First-principles data

Pt-Pd-Sn compound PtPd$_9$Sn$_2$ (P4/mmm), antimony-for-tin substitution, 1/8 substitution by MACE-MPA-0 (machine-learned potential) → ΔE$_{sub}$ 0.32 eV
CaGeTe2 (R-3m), P substituting for Te, 1 in 14 by MACE-MPA-0 (machine-learned potential) → ΔE$_{sub}$ 0.63 eV
titanium carbide Ti$_2$C (I4$_1$/amd), gallium-for-titanium substitution, 1/16 substitution by rMS-RPBEl (remark: doubtful: it includes the strain energy of another functional's geometry) → ΔE$_{sub}$ 2.07 eV
iron silicide Fe$_6$Si (R$\bar{3}$m), chromium-for-iron substitution (next to 8 Fe), 1/24 substitution by PBEsol (remark: doubtful) → ΔE$_{sub}$ 0.15 eV
LiAgGa2S4 (I-4), Zn substituting for Ag, 1 in 4 by HSE06 (remark: doubtful: it includes the strain energy of another functional's geometry) → ΔE$_{sub}$ 1.01 eV
La-Pd-Ag compound LaPd$_4$Ag$_2$ (I4/mmm), indium-for-silver substitution, 1/8 substitution by MACE-MPA-0 (machine-learned potential) → ΔE$_{sub}$ -1.18 eV
Mg-Al compound Mg$_5$Al$_9$ (R$\bar{3}$m), zinc-for-aluminum substitution (site 1 of 3), 1/36 substitution by HSE06 → ΔE$_{sub}$ -0.14 eV
Pd$_2$CaPAs (I4mm), bismuth-for-arsenic substitution, 1/9 substitution by AM05 (remark: doubtful: it includes the strain energy of another functional's geometry) → ΔE$_{sub}$ 1.21 eV
palladium indium sulfide Pd$_3$In$_2$S$_2$ (R$\bar{3}$m), oxygen-for-sulfur substitution, 1/8 substitution by r2SCAN → ΔE$_{sub}$ 0.01 eV
CoPt2 (P-62m), Au substituting for Pt (12-fold site), 1 in 18 by r2SCAN → ΔE$_{sub}$ 0.57 eV
indium gallium aluminum phosphide In$_2$GaAl$_4$P$_7$ (Imm2), cadmium-for-indium substitution, 1/4 substitution by r2SCAN → ΔE$_{sub}$ 1.24 eV
211 MAX phase AlTa$_2$C, cadmium-for-aluminum substitution, 1/8 substitution by PBEsol → ΔE$_{sub}$ 0.99 eV
Hf3Te2 (I4/mmm), Sc substituting for Hf (10-fold site), 1 in 15 by optB88-vdW (remark: doubtful: it includes the strain energy of another functional's geometry) → ΔE$_{sub}$ 0.09 eV
Cu3Au-type Ir$_3$Ti, hafnium-for-titanium substitution, 1/8 substitution by PBEsol → ΔE$_{sub}$ -0.06 eV
D019 InTi$_3$, cobalt-for-titanium substitution, 1/18 substitution by r2SCAN (remark: doubtful: it includes the strain energy of another functional's geometry) → ΔE$_{sub}$ 0.32 eV
Ti-W compound TiW$_7$ (P$\bar{4}$m2), niobium-for-titanium substitution, 1/4 substitution by r2SCAN+SOC (remark: doubtful: it includes the strain energy of another functional's geometry) → ΔE$_{sub}$ 0.12 eV
Zr-In-Pb compound Zr$_5$InPb$_3$ (P6$_3$/mcm), sodium-for-zirconium substitution (7-fold site), 1/20 substitution by r2SCAN+SOC (remark: doubtful: it includes the strain energy of another functional's geometry) → ΔE$_{sub}$ 1.27 eV
orthorhombic Cu$_2$GeSe$_3$ (Imm2), arsenic-for-selenium substitution (next to 3 Cu and 1 Ge), 1/15 substitution by SG4 (remark: doubtful: it includes the strain energy of another functional's geometry) → ΔE$_{sub}$ 0.87 eV
Hf5In (P-62m), Ti substituting for Hf (next to 10 Hf and 2 In), 1 in 30 by PET-MAD-S 1.6 (machine-learned potential) → ΔE$_{sub}$ 0.13 eV
rock-salt TiC, cerium-for-titanium substitution, 1/16 substitution by HSE06 → ΔE$_{sub}$ 4.19 eV
Hf-Zr-Ga compound HfZrGa$_6$ (P4/mmm), aluminum-for-gallium substitution (next to 8 Ga and 4 Hf), 1/24 substitution by BEEF-vdW (remark: doubtful: it includes the strain energy of another functional's geometry) → ΔE$_{sub}$ -0.05 eV
2H-SnS2 (P-3m1), Cd substituting for Sn, 1 in 9 by r2SCAN+rVV10 → ΔE$_{sub}$ 2.12 eV
HHgOF (P2$_1$2$_1$2$_1$), antimony-for-mercury substitution, 1/8 substitution by rVV10 → ΔE$_{sub}$ -1.82 eV
zirconium gold germanide ZrAuGe$_2$ (P4/mmm), palladium-for-gold substitution, 1/8 substitution by r2SCAN → ΔE$_{sub}$ -0.81 eV